Calculated properties

thermal ALD of Co on Co(0001) from Co(tmeda)Cl2, then O2, then NH3, doses: 10 Pa for 2 s then 100 Pa for 10 s then 100 Pa for 10 s, with 5 s purges, tmeda: tetramethylethylenediamine
functional: a mean-field microkinetic model on optB88-vdW//rev-vdW-DF2 (worse than guessing on published processes)
remark: this model missed its lab check; depends on steps whose barriers are unknown; the model has no sink for the precursor's carbon, so any that stays limits growth; no growth of Co, with solid C favoured; that may be false, as this functional puts deposition too far uphill
net areal density of Co atoms added per cycle at 100 °C: 0.00 atoms/nm²
net areal density of Co atoms added per cycle at 200 °C: 0.00 atoms/nm²